Simulation summary

PET-MAD-S 1.6 (machine-learned potential) run on Cd2SSe (I41/amd), at 2 GPa finished: lowest optical phonon frequency at Γ (imaginary shown as negative) = 50.55 1/cm
PBEsol run on BeCd4S2Se3 (R3m) finished: computed direct band gap = 0.662 eV
PBEsol run on SiO2 (P21/c), -2.4% biaxial strain in the (001) plane finished: static dielectric constant ε_0 = 4.2 [experimental value: unstrained SiO2 (amorphous): static permittivity 3.9 (298 K)]
optB86b-vdW run on HfSn2S5Se (Cm) finished: computed bandgap = 0.46 eV